Calculated properties

A surface Mo atom (bonded to H and 10 Mo, and to Si of the adsorbate; level with the adsorbate-free surface's top heavy atom; one of 2 alike) beside reacted SiH3 (split into SiH (on Mo) and 2 × H (on Mo)) on adsorbate-free Mo(110) (areal coverage of 0.89 per square nanometer) was studied in r²SCAN ΔSCF on r²SCAN+rVV10 geometries (remark: its lab check passed, but had no case like this; other products may be lower), where its Mo 3d5/2 BE (vs. EF, one-point calibration to experiment) equals 227.70 eV, its Mo 3d5/2 CLS relative to the substrate component equals -0.20 eV, its Mo 3d5/2 core-level shift excluding final-state screening, relative to the same line of the substrate equals -0.13 eV and its screening component of the substrate-referenced molybdenum 3d5/2 binding-energy shift equals -0.07 eV.